Calculated properties

formula	symmetry	system	theory	remark	result
Ru(10-10) (clean surface)	-	MoO2Cl2 adsorbed, 0.92 nm² slab cell, gas phase at 10 Pa	transition-state theory on optB88-vdW//r2SCAN+rVV10	not checked against measurements; its electronic state is in doubt; r2SCAN+rVV10's magnetism here may be an artefact	log10 of the equilibrium fractional coverage by the intact molecule at 250 °C, ignoring reactions 0.0
Si2N2O	Cmc21	O on N's site next to a vacancy of Si, charge 0, spin 1/2, about C1 symmetry, nucleus: Si with 1 O at 1.61 Å and 3 N at 1.69 to 1.79 Å, 2.51 Å from the atom with the most spin	HSE06 hybrid DFT	the isotropic part lacks core polarization	isotropic hyperfine interaction with the ²⁹Si nucleus -13.2 MHz; ²⁹Si anisotropic HFCC A_aniso (A∥ = A_iso + 2A_aniso) -1.82 MHz
EI fragmentation GeH3(SH) + e⁻ → [SH]⁺ + GeH3 + 2e⁻ (gas phase)	-	-	r2SCAN-D4//ωB97X-D3(BJ)	not checked against measurements	thermochemical onset at 0 K 13.56 eV
InN (indium mononitride)	P63mc	B solute atom at an In lattice site near the I1 SF on (0001), charge state 0	HSE06 on r2SCAN geometries	not checked against measurements; a lower structure may be missing	E_seg at the site nearest the fault plane, negative for binding 0.109 eV; E_seg at the most stable site near the fault, negative for binding -0.004 eV
the reaction NCCN* → 2 CN* on Rh(211)	-	-	rev-vdW-DF2	-	C···C distance in the TS, breaking bond 1.82 Å; imaginary frequency of the transition state (magnitude, rigid slab) 481 cm⁻¹; q_ads(TS), net Bader charge -1.27 e; change in forward activation energy on including zero-point energy -0.05 eV
ZnO (zinc monoxide)	-	substitutional As impurity at the O site, -1 charge state, 1 × 10²⁰ defects per cm³, excluding scattering by free carriers, isotropic average	r2SCAN + T-matrix and Boltzmann transport	this method missed its lab check on dopants that give free carriers; the defect's scattering is probably a little low	lattice thermal conductivity at 300 K with a boundary scattering length of 20 nm 8.75 W m-1 K-1; lattice thermal conductivity at 300 K with a boundary scattering length of 100 nm 14.7 W m-1 K-1; lattice thermal conductivity at 300 K with a boundary scattering length of 1000 nm 21.0 W m-1 K-1
gas-phase reaction MoH2Cp2 + SiCl(OSiH3)3 → MoH2CpCl + Si(OSiH3)3(cyclo[CHCHCHCHCH])	-	second reactant: a molecular model of a chloride; surface modeled: silica	PW6B95-D3(BJ)//ωB97X-D3(BJ)	not checked against measurements	reaction enthalpy ΔHr (298 K) 197.2 kJ mol⁻¹
gas-phase dissociative electron attachment e⁻ + TaCl2(NMe2) → TaCl(NMe2)⁻ + Cl	-	-	PBE0-D3(BJ)//ωB97X-D3(BJ)	not checked against measurements; a ground state's spin is unsure	thermochemical onset at 0 K 4.22 eV
beta-trisilicon tetranitride	-	Si interstitial, charge +3, spin 1/2, about Cs symmetry, nucleus: N with 4 Si at 1.81 to 1.90 Å, 4.07 Å from the atom with the most spin	HSE06 hybrid DFT	-	isotropic part of the nitrogen-14 hyperfine tensor 1.09 MHz; ¹⁴N dipolar HFCC A_dip (A∥ = A_iso + 2A_dip) 0.23 MHz; e²Qq/h (¹⁴N) -0.68 MHz; asymmetry parameter of the electric-field-gradient (EFG) tensor 0.52; N↑ − N↓ in the atom's Voronoi cell 0.003 electrons; net p-electron spin within the atom's projector augmented-wave sphere 0.002 electrons
the aqueous cleavage of the Si-N bond of Si(NH2)3-NHSi(NH2)3 (a cluster model of silicon nitride) by water (helped by H3PO4)	-	3 further explicit waters, etchant at 1 mol/L, an alternative to the lowest path found, associative path	PBE0-D3(BJ)/SMD//B3LYP-D4	this method missed its lab check; ωB97M-V's Si-N barriers are far below those from measured etch rates	maximum Gibbs energy rise from the reactants or any minimum to a later transition state at 25 °C 44.5 kJ mol⁻¹
amorphous In-Ga-Zn oxide (In:Ga:Zn = 5:1:6)	-	O atom (of a hydroxyl; neighbours Zn at 2.05 Å (which has 4 O), In at 2.37 Å (5 O), In at 2.41 Å (6 O); H at 0.970 Å; 0.97 Å from the defect) at interstitial H (charge -1; as a hydroxyl; nearest metals Zn at 2.4 Å, Zn at 2.5 Å, In at 2.6 Å, In at 2.6 Å and In at 3.1 Å)	r2SCAN meta-GGA	such values missed their lab check; a learned potential made the glass; it may ionize in a larger cell; metals trap two of the electrons, and in HSE06 such forms are almost never as stable as charge +1; includes a lasting rearrangement of the glass	¹⁷O QCC (C_Q) -6.31 MHz; EFG tensor asymmetry 0.42
interstitial Se inside the layer in free-standing monolayer 2H-MoSe2	-	-	HSE06 hybrid DFT	the same atoms are lower as another defect; such values missed their lab check	transition level ε(0/-) measured from the VBM 1.72 eV; transition level ε(0/-) measured down from the CBM 0.25 eV; (0/-1) charge transition level relative to the vacuum level -4.00 eV